When NaLi₃Be₂Te₃S (Cm) is calculated with hybrid DFT (HSE06), the Γ-point frequency of the computational cell's topmost phonon branch is 558.0 cm-1.
When Sr₂Ca₂Mg₂SbAsP₂ (Cm) is calculated with hybrid DFT (HSE06), the Γ-point frequency of the computational cell's topmost phonon branch is 304.6 cm-1 and the mixing enthalpy with respect to Cm Sr₂Ca₂Mg₂AsP₃ and Cm Sr₂Ca₂Mg₂Sb₃As is 13.44 meV per atom.
We ran PET-MAD-S 1.6 (machine-learned potential) on BaMgSeS (Pmm2) and found that its Γ-point frequency of the computational cell's topmost phonon branch is 328.3 cm-1 and its mixing enthalpy with respect to Pmmn BaMgS₂ and Pmmn BaMgSe₂ is 15.88 meV per atom.
We ran DFT (PBEsol) on Ga₂PN (Pmc2₁) and found that its Γ-point frequency of the computational cell's topmost phonon branch is 582.1 cm-1 and its mixing enthalpy with respect to P63mc GaN and P63mc GaP is 164.0 meV per atom.
When MgNaAgSnS₄ (I4̄) is calculated with hybrid DFT (HSE06), the Γ-point frequency of the computational cell's topmost phonon branch is 350.9 cm-1.
When Y₂H₂Se₃S (Pm) is calculated with HSE06+D3, the Γ-point frequency of the computational cell's topmost phonon branch is 2417 cm-1 and the mixing enthalpy with respect to Pmn21 YHSe₂ and Pmn21 YHS₂ is 13.83 meV per atom.
When AcCuF6 (C2/m) (at 7.5 GPa) is calculated with SevenNet-0 (machine-learned potential), the Γ-point frequency of the computational cell's topmost phonon branch is 561.6 cm-1.
We ran PET-OMAD-S (machine-learned potential) on BaLaS2 (C2/m) and found that its Γ-point frequency of the computational cell's topmost phonon branch is 245.7 cm-1.
When InNbS₄ (P2/c) is calculated with hybrid DFT (HSE06), the Γ-point frequency of the computational cell's topmost phonon branch is 412.9 cm-1.
When BaSr2CaO4 (Cmmm) is calculated with DFT (r2SCAN), the Γ-point frequency of the computational cell's topmost phonon branch is 436.4 cm-1 and the mixing enthalpy with respect to Cmmm BaSr₃O₄ and Cmmm BaCa₃O₄ is -3.722 meV per atom.
We ran r²SCAN+D3(BJ) on Li₂ZnCl₄ (P4̄2m) and found that its Γ-point frequency of the computational cell's topmost phonon branch is 383.1 cm-1.
When CsLiZnS2 (I-4m2) is calculated with PBE0, the Γ-point frequency of the computational cell's topmost phonon branch is 428.7 cm-1.
We ran PET-OMat-S (machine-learned potential) on MgLa₂GaN (P4/mmm) and found that its Γ-point frequency of the computational cell's topmost phonon branch is 430.5 cm-1.
When Bi₂O₂S (Pnnm) (P = 12 GPa) is calculated with DFT (r2SCAN), the Γ-point frequency of the computational cell's topmost phonon branch is 584.8 cm-1.
We ran hybrid DFT (HSE06) on SrN3Cl (P21/m) and found that its Γ-point frequency of the computational cell's topmost phonon branch is 2203 cm-1.
We ran DFT (r2SCAN) on NiAs-type MgO (P6₃/mmc) and found that its Γ-point frequency of the computational cell's topmost phonon branch is 654.2 cm-1.
When Pb₃SnSe₂S₂ (C2/m) is calculated with DFT (r2SCAN), the Γ-point frequency of the computational cell's topmost phonon branch is 196.4 cm-1 and the mixing enthalpy with respect to C2/m Pb₃SnS₄ and C2/m Pb₃SnSe₄ is 7.180 meV per atom.
When InGa2BP4 (Cm) is calculated with GFN1-xTB (tight binding), the Γ-point frequency of the computational cell's topmost phonon branch is 591.0 cm-1.
We ran DFT (PBEsol) on Ag₂In₄Ni₂BiSb₃ (C2) (remark: doubtful: the cells may differ in a second way, such as a distortion that only some of them made, so their differences needn't come from the stated change) and found that its Γ-point frequency of the computational cell's topmost phonon branch is 170.4 cm-1.
When Na₂AuCoO₄ (Cm) (+0.75% (100) biaxial strain) is calculated with DFT (PBEsol) (remark: doubtful: it relaxed to a cell whose proportions differ from the given one's by over 8%), the Γ-point frequency of the computational cell's topmost phonon branch is 659.5 cm-1, the largest atomic spin magnetic moment is 1.455 μB, the energy difference ΔE with respect to the unstrained lattice is 0.459 meV per atom and the half-trace of the in-plane stress tensor (compression negative) is 0.683 GPa.
When BaSr₅Ni₂O₈ (C2) is calculated with DFT (r2SCAN), the Γ-point frequency of the computational cell's topmost phonon branch is 634.7 cm-1, the largest atomic spin magnetic moment is 1.374 μB and the mixing enthalpy with respect to R3̄c Ba₃NiO₄ and R3̄c Sr₃NiO₄ is 11.70 meV per atom.
When Mg₂PbSe₃ (C2/m) is calculated with hybrid DFT (HSE06), the Γ-point frequency of the computational cell's topmost phonon branch is 299.9 cm-1.
When ordered Sn₀.₆₂₅Si₀.₃₇₅ (Cm) is calculated with DFT (PBEsol), the Γ-point frequency of the computational cell's topmost phonon branch is 341.9 cm-1.
We ran DFT (PBEsol) on Ca2TiPtO6 (I4/m) and found that its Γ-point frequency of the computational cell's topmost phonon branch is 810.8 cm-1.
We ran hybrid DFT (HSE06) on Sn₄Pb₂SiC (I4̄) and found that its Γ-point frequency of the computational cell's topmost phonon branch is 531.7 cm-1 and its mixing enthalpy with respect to I4̄2d Sn₂PbSi and I4̄2d Sn₂PbC is 2.296 meV per atom.
We ran hybrid DFT (HSE06) on MgHfIrGa (F4̄3m) and found that its Γ-point frequency of the computational cell's topmost phonon branch is 325.7 cm-1.
When Ag₂Sc₄BiAsSe₄ (C222) is calculated with PET-OMat-S (machine-learned potential), the Γ-point frequency of the computational cell's topmost phonon branch is 261.1 cm-1 and the mixing enthalpy with respect to I4̄m2 AgSc₂AsSe₂ and I4̄m2 AgSc₂BiSe₂ is 1.476 meV per atom.
We ran PET-OMAD-S (machine-learned potential) on Hf₃In (Fmmm) and found that its Γ-point frequency of the computational cell's topmost phonon branch is 160.2 cm-1.
When Lu₄Pd₃PtP₄ (Fmm2) is calculated with SevenNet-0 (machine-learned potential), the Γ-point frequency of the computational cell's topmost phonon branch is 322.1 cm-1 and the mixing enthalpy with respect to P6̄m2 LuPtP and P6̄m2 LuPdP is -2.755 meV per atom.
When NbC (P6̄2m) is calculated with PET-OMAD-S (machine-learned potential), the Γ-point frequency of the computational cell's topmost phonon branch is 748.3 cm-1.
When InGaSbP (Cm) is calculated with PET-OMat-S+D3(BJ) (machine-learned potential), the Γ-point frequency of the computational cell's topmost phonon branch is 336.8 cm-1 and the mixing enthalpy with respect to Cm InGaP₂ and Cm InGaSb₂ is 41.07 meV per atom.
When Cd₃HgSb₄P₄ (R3m) is calculated with DFT (PBEsol), the Γ-point frequency of the computational cell's topmost phonon branch is 257.6 cm-1.